Ti4Au2CN (P-3m1) / r2SCAN meta-GGA / EFG V_zz (Au): -36.7 ×10²¹ V/m² / EFG asymmetry (Au): 0.00 / magnitude of C_Q(Au): 486 MHz / highest nuclear quadrupole resonance frequency of gold: 243 MHz
Sc4FeCu (P4/mmm) / r2SCAN meta-GGA / mean spins by Hirshfeld partitioning (Fe): 2.08 μB
BaNbSbO6 (P-31c), Eu on Ba's site, in the growth that favours it most / r2SCAN with HSE06 band edges / midgap formation energy: 0.24 eV
La3CoWO6S3 (P63/m), O vacancy / HSE06 hybrid DFT / (2+/+) thermodynamic transition level above the valence band edge: 0.82 eV / (2+/+) thermodynamic transition level below the conduction band edge: 1.16 eV
Pd2PtZn9 (P-1) / r2SCAN meta-GGA / EFG V_zz (Pt): -8.85 ×10²¹ V/m² / EFG asymmetry (Pt): 0.88
Y2MnO2Se2 (C2/m) / r2SCAN with spin–orbit coupling / orbital contribution to the Mn magnetic moment with spins oriented along [1 −0.07 0.64]: 0.011 μ_B / orbital contribution to the Mn magnetic moment with spins oriented along [0.11 0 1]: 0.005 μ_B
cubic In2O3, interstitial Si atom (Si_i), defect formation energy minimized over growth conditions / r2SCAN with HSE06 band edges (remark: further charges may be stable) / midgap formation energy: -1.42 eV
NaV4O10 (P-1) / r2SCAN+U shifted to the HSE06 gap / index of refraction along b at a wavelength of 589 nm: 0.83 / RI at 589 nm (close to the ab-plane normal): 2.20 / n (λ = 589 nm, E at 18° to a): 2.50
LuAsSe (Pnma) / r2SCAN meta-GGA / E_f: -1.5 eV atom⁻¹
RuIr (Pmmn), Ir-193 Moessbauer spectrometry / r2SCAN meta-GGA / QS(Ir): -0.02 mm/s
KCoTiSe3 (P2_1/m) / r2SCAN meta-GGA / Weiss temperature: -254 K
Cr3Co13 (Amm2) / r2SCAN with spin–orbit coupling / magnetic anisotropy energy density: 0.028 MJ/m³ / magnetocrystalline anisotropy (MCA): 0.0019 meV per magnetic atom